First-principles data

We ran r2SCAN on La₃Zn₃Al₈ in No. 71 and found that its density of states at the Fermi level is 0.39 per eV per atom.
When BiRh₂Te₂ in No. 194 is calculated with r²SCAN+rVV10, the density of states at the Fermi level is 0.40 per eV per atom.
We ran r2SCAN on Sr₂Ag₄InGe₃ in No. 115 and found that its density of states at the Fermi level is 0.41 per eV per atom.
We ran r2SCAN on ScZrRuGa in No. 99 and found that its density of states at the Fermi level is 0.32 per eV per atom.
We ran r2SCAN on SrLaY2Ru in P4/mmm and found that its density of states at the Fermi level is 0.71 per eV per atom.
When Ca₂ZnAl in No. 123 is calculated with r2SCAN, the density of states at the Fermi level is 0.41 per eV per atom.
We ran r²SCAN+rVV10 on AsTe₅ in No. 65 and found that its density of states at the Fermi level is 0.49 per eV per atom.
When Mg₃NiPd₂In₃ in No. 189 is calculated with r2SCAN, the density of states at the Fermi level is 0.35 per eV per atom.
When LaCu₄Al₆ in No. 187 is calculated with r2SCAN, the density of states at the Fermi level is 0.25 per eV per atom.
We ran r2SCAN on MgW2Ir3 in P4/mmm and found that its density of states at the Fermi level is 0.49 per eV per atom.
We ran r2SCAN on Ag₁₄ZnAl in No. 38 and found that its density of states at the Fermi level is 0.32 per eV per atom.
We ran r2SCAN on Yb₃Ni₇B₂ in No. 194 and found that its density of states at the Fermi level is 1.20 per eV per atom.
When Co₂ZrIn in No. 225 is calculated with r2SCAN, the density of states at the Fermi level is 0.28 per eV per atom.
When SrPtZn₂Ga in No. 44 is calculated with r2SCAN, the density of states at the Fermi level is 0.38 per eV per atom.
We ran r2SCAN on Ta₂VPtN in No. 123 and found that its density of states at the Fermi level is 0.52 per eV per atom.
We ran r2SCAN on Ca₂Au₃ in No. 63 and found that its density of states at the Fermi level is 0.37 per eV per atom.
We ran r2SCAN on CaLa₂Au in No. 99 and found that its density of states at the Fermi level is 0.91 per eV per atom.
When Fr₂Cu₂Cl₅ in No. 74 is calculated with r²SCAN+rVV10, the density of states at the Fermi level is 0.26 per eV per atom.
We ran r2SCAN on Ca₂Ag₃Au in No. 8 and found that its density of states at the Fermi level is 0.33 per eV per atom.
We ran r2SCAN on LaMgAu₄Al₂ in No. 166 and found that its density of states at the Fermi level is 0.41 per eV per atom.
When La₆AgGa₂ in No. 71 is calculated with r2SCAN, the density of states at the Fermi level is 0.91 per eV per atom.
We ran r2SCAN on Nb₄Al₂C in No. 227 and found that its density of states at the Fermi level is 0.29 per eV per atom.
When BaLa₃ in No. 123 is calculated with r2SCAN, the density of states at the Fermi level is 1.03 per eV per atom.
We ran r2SCAN on Y8NiAg2 in C2/m and found that its density of states at the Fermi level is 0.80 per eV per atom.
When Ba₅CaAu₃ in No. 10 is calculated with r2SCAN, the density of states at the Fermi level is 0.75 per eV per atom.
When YbSbI₆ in No. 5 is calculated with r²SCAN+rVV10, the density of states at the Fermi level is 0.88 per eV per atom.
We ran r2SCAN on MgHf₃Zn₄ in No. 47 and found that its density of states at the Fermi level is 0.51 per eV per atom.
When Sr2RhInN in P4/mmm is calculated with r2SCAN, the density of states at the Fermi level is 0.65 per eV per atom.
We ran r²SCAN+rVV10 on PdSe₂ (palladium diselenide) in No. 166 and found that its density of states at the Fermi level is 0.33 per eV per atom.
When FeRhCu in No. 129 is calculated with r2SCAN, the density of states at the Fermi level is 0.50 per eV per atom.
We ran r2SCAN on Ta6NbMo5 in Cmmm and found that its density of states at the Fermi level is 0.84 per eV per atom.
When CuP₂Se₆ in No. 15 is calculated with r²SCAN+rVV10, the density of states at the Fermi level is 0.42 per eV per atom.